According to r2SCAN, Zr6In2C3Bi4 (space group C2/m) has a mean atomic volume of 22.0 Å3/atom.

At the r2SCAN level, Ti12Si17As7 (space group Amm2) shows a mean atomic volume of 15.1 Å3/atom.

At the r2SCAN level, orthorhombic BeSi<sub>4</sub>O<sub>9</sub> (space group #39) shows a mean atomic volume of 12.5 Å3/atom.

According to r2SCAN+rVV10, cubic ordered In<sub>0.75</sub>Al<sub>0.25</sub>As (space group #215) has a mean atomic volume of 26.6 Å3/atom.

According to r2SCAN, orthorhombic CaAlRhO<sub>4</sub> (space group #62) has a mean atomic volume of 10.2 Å3/atom.

At the r2SCAN+rVV10 level, orthorhombic SrCaHf<sub>2</sub>O<sub>6</sub> (space group #31) shows a mean atomic volume of 13.1 Å3/atom.

According to r2SCAN+rVV10, cubic ordered Mg<sub>0.75</sub>Zn<sub>0.25</sub>Te (space group #215) has a mean atomic volume of 32.0 Å3/atom.

At the r2SCAN level, tetragonal CsNdIr<sub>4</sub>Si<sub>4</sub> (space group #123) shows a mean atomic volume of 20.8 Å3/atom.

At the r2SCAN+U level, BeCo2Al6O12 (space group R-3m) shows a mean atomic volume of 9.1 Å3/atom.

According to HSE06, monoclinic La<sub>3</sub>Zn<sub>3</sub>SbAs<sub>2</sub>O<sub>3</sub> (space group #12) has a mean atomic volume of 20.4 Å3/atom.

According to r2SCAN, LiMnPtSn (space group F-43m) has a mean atomic volume of 16.0 Å3/atom.

At the r2SCAN level, LuYCl6 (space group Fdd2) shows a mean atomic volume of 31.6 Å3/atom.